DD-PBE0 on HSE06 geometries run on monoclinic HfO2 in P21/c, Nb on Hf's site next to interstitial H, charge +1, spin 1/2, about C1 symmetry, nucleus: Hf with 7 O at 2.04 to 2.24 Å, 3.52 Å from the atom with the most spin (remark: hardly checked against measurements for such a metal; the isotropic part lacks core polarization) finished: ¹⁷⁷Hf isotropic hyperfine parameter a_iso = 12.2 MHz, axial part (A∥ − A_iso)/2 of the ¹⁷⁷Hf hyperfine tensor = 0.50 MHz